Simulation summary

r²SCAN+rVV10 predicts that MoKRbS4 in P21/m has an energy spacing of the two uppermost valence bands of 0.00 eV. r²SCAN gives CdZnS4C4N4 in I-4 an energy spacing of the two uppermost valence bands of 0.01 eV. r²SCAN gives AlScLa2S6 in P21/c an energy spacing of the two uppermost valence bands of 0.04 eV. r²SCAN predicts that TaIn3O7 in P-1 has an energy spacing of the two uppermost valence bands of 0.03 eV. r²SCAN gives GaHg2LiS4 in I-42m an energy spacing of the two uppermost valence bands of 0.00 eV. r²SCAN+rVV10 predicts that K2LiMgCl5 in Cmc21 has an energy spacing of the two uppermost valence bands of 0.00 eV. r²SCAN+rVV10 predicts that C13H18O2 in P-1 has an energy spacing of the two uppermost valence bands of 0.01 eV. r²SCAN predicts that Mo2TlCsO8 in P-3m1 has an energy spacing of the two uppermost valence bands of 0.00 eV. r²SCAN gives GaSc3O6 in Cmc21 an energy spacing of the two uppermost valence bands of 0.09 eV. r²SCAN gives Ca2NF in I41/amd an energy spacing of the two uppermost valence bands of 0.00 eV. r²SCAN+rVV10 predicts that TlCu2Br2Cl in Cmcm has an energy spacing of the two uppermost valence bands of 0.00 eV. r²SCAN+rVV10 gives Cd2BaAsP in P3m1 an energy spacing of the two uppermost valence bands of 0.00 eV.